{"compound": "amorphous indium gallium zinc oxide with an atomic ratio of In:Ga:Zn = 3:1:1", "system": "O atom (bonded to 3 In and 1 Zn; 3.44 Å from the defect) at an O vacancy (charge +2; the missing O was bonded to 3 In and 1 Zn; nearest metals In at 2.5 Å, In at 2.6 Å, Zn at 2.7 Å, In at 2.9 Å and In at 3.4 Å)", "method": "HSE06 on r²SCAN geometries", "remark": "such values missed their lab check; a learned potential made the glass", "¹⁷O quadrupole coupling C_Q (eQV_zz/h) [MHz]": 2.12}